Calculated properties

Task: estimate the DFT (r2SCAN) result for the V-Co-Rh compound V₂CoRh₆ (Fmmm).
Answer: elastic constant (C44) 122 GPa, elastic constant (C55) 187 GPa and elastic constant (C66) 141 GPa

Q: What does r²SCAN+rVV10 give for barium palladium phosphide (Ba₈Pd₃P) (R3̄m)?
A: The elastic constant (C11) is 29.1 GPa, the elastic constant (C12) is 12.7 GPa, the elastic constant (C13) is 8.1 GPa, the elastic constant (C33) is 18.0 GPa, the elastic constant (C44) is 3.8 GPa and the elastic constant (C14) is 1.6 GPa.

Q: What does r²SCAN+rVV10 give for C₂₄H₁₈CuN₂O₈ (P1̄)?
A: The elastic constant (C11) is 13.0 GPa, the elastic constant (C12) is 8.6 GPa, the elastic constant (C13) is 10.4 GPa, the elastic constant (C22) is 63.9 GPa, the elastic constant (C23) is 10.4 GPa and the elastic constant (C33) is 97.0 GPa.

Task: estimate the DFT (r2SCAN) result for scandium indium sulfide (ScIn₃S₆) (P2₁/m).
Answer: elastic constant (C11) 130 GPa, elastic constant (C12) 53.7 GPa, elastic constant (C13) 55.1 GPa, elastic constant (C22) 125 GPa, elastic constant (C23) 36.4 GPa and elastic constant (C33) 100 GPa